DFT results

LiPd (space group P-6m2) by r2SCAN => unsigned quadrupole coupling constant (QCC) of Pd 189 MHz, position of the highest-frequency peak in the palladium NQR spectrum 56.6 MHz
Pt8CoMo2 (space group C2/m, No. 12) by r2SCAN => unsigned quadrupole coupling constant (QCC) of Co 54.2 MHz, position of the highest-frequency peak in the cobalt NQR spectrum 11.5 MHz
Au2NaSb2 (space group C2/m, No. 12) by r²SCAN+rVV10 => unsigned quadrupole coupling constant (QCC) of Sb 169 MHz, position of the highest-frequency peak in the antimony NQR spectrum 48.3 MHz
C12H16CoN6O2S2 (space group P-1, No. 2) by r²SCAN+rVV10 => unsigned quadrupole coupling constant (QCC) of O 8.74 MHz, position of the highest-frequency peak in the oxygen NQR spectrum 2.46 MHz, V_zz at the S nucleus 21.4 ×10²¹ V/m², electric field gradient asymmetry η at the sulfur nucleus 0.09, unsigned quadrupole coupling constant (QCC) of S 35.8 MHz, position of the highest-frequency peak in the sulfur NQR spectrum 17.9 MHz
Ga2CuCo (space group P4/mmm, No. 123) by r2SCAN => unsigned quadrupole coupling constant (QCC) of Cu 12.4 MHz, position of the highest-frequency peak in the copper NQR spectrum 6.20 MHz, V_zz at the Ga nucleus 0.53 ×10²¹ V/m², electric field gradient asymmetry η at the gallium nucleus 0.00, unsigned quadrupole coupling constant (QCC) of Ga 2.19 MHz, position of the highest-frequency peak in the gallium NQR spectrum 1.09 MHz
MnGdCsO3 (space group Cmcm, No. 63) by r²SCAN+U => unsigned quadrupole coupling constant (QCC) of Gd 604 MHz, position of the highest-frequency peak in the gadolinium NQR spectrum 317 MHz, V_zz at the Mn nucleus -12.1 ×10²¹ V/m², electric field gradient asymmetry η at the manganese nucleus 0.45, unsigned quadrupole coupling constant (QCC) of Mn 96.2 MHz, position of the highest-frequency peak in the manganese NQR spectrum 27.8 MHz
Sc2NiPt3 (space group Cmmm) by r2SCAN => unsigned quadrupole coupling constant (QCC) of Ni 5.20 MHz, position of the highest-frequency peak in the nickel NQR spectrum 2.82 MHz
Ca2Pd5Zn2Sb (space group P4/mbm) by r2SCAN => unsigned quadrupole coupling constant (QCC) of Zn 19.2 MHz, position of the highest-frequency peak in the zinc NQR spectrum 5.69 MHz, V_zz at the Sb nucleus 9.25 ×10²¹ V/m², electric field gradient asymmetry η at the antimony nucleus 0.00, unsigned quadrupole coupling constant (QCC) of Sb 121 MHz, position of the highest-frequency peak in the antimony NQR spectrum 36.4 MHz
CeCaNaCl6 (space group P-31c, No. 163) by r²SCAN+U => unsigned quadrupole coupling constant (QCC) of Ca 0.635 MHz, position of the highest-frequency peak in the calcium NQR spectrum 0.136 MHz, V_zz at the Cl nucleus -4.06 ×10²¹ V/m², electric field gradient asymmetry η at the chlorine nucleus 0.31, unsigned quadrupole coupling constant (QCC) of Cl 8.03 MHz, position of the highest-frequency peak in the chlorine NQR spectrum 4.08 MHz
Ca4MgNb3N8 (space group R-3m) by r2SCAN => unsigned quadrupole coupling constant (QCC) of Nb 40.3 MHz, position of the highest-frequency peak in the niobium NQR spectrum 6.71 MHz
CrCuBaSe3 (space group P2_1/m, No. 11) by r2SCAN => unsigned quadrupole coupling constant (QCC) of Cu 4.97 MHz, position of the highest-frequency peak in the copper NQR spectrum 2.77 MHz, V_zz at the Cr nucleus -2.01 ×10²¹ V/m², electric field gradient asymmetry η at the chromium nucleus 0.52, unsigned quadrupole coupling constant (QCC) of Cr 7.31 MHz, position of the highest-frequency peak in the chromium NQR spectrum 3.81 MHz
ScLi2KCl6 (space group R3, No. 146) by r2SCAN => unsigned quadrupole coupling constant (QCC) of Sc 0.253 MHz, position of the highest-frequency peak in the scandium NQR spectrum 0.054 MHz
AuGdBaSe2S (space group Cmcm, No. 63) by r²SCAN+rVV10 => unsigned quadrupole coupling constant (QCC) of S 11.1 MHz, position of the highest-frequency peak in the sulfur NQR spectrum 6.23 MHz
BiMg2O6As (space group Cmcm, No. 63) by r2SCAN => unsigned quadrupole coupling constant (QCC) of Mg 6.39 MHz, position of the highest-frequency peak in the magnesium NQR spectrum 1.84 MHz, V_zz at the As nucleus -2.17 ×10²¹ V/m², electric field gradient asymmetry η at the arsenic nucleus 0.72, unsigned quadrupole coupling constant (QCC) of As 16.3 MHz, position of the highest-frequency peak in the arsenic NQR spectrum 8.85 MHz
RuBi2Ba3O9 (space group P-3c1, No. 165) by r2SCAN => unsigned quadrupole coupling constant (QCC) of Ru 11.9 MHz, position of the highest-frequency peak in the ruthenium NQR spectrum 3.56 MHz
NaMoO5P (space group C2/c, No. 15) by r²SCAN+U => unsigned quadrupole coupling constant (QCC) of Mo 9.00 MHz, position of the highest-frequency peak in the molybdenum NQR spectrum 2.57 MHz, V_zz at the P nucleus -0.42 ×10²¹ V/m², electric field gradient asymmetry η at the phosphorus nucleus 0.68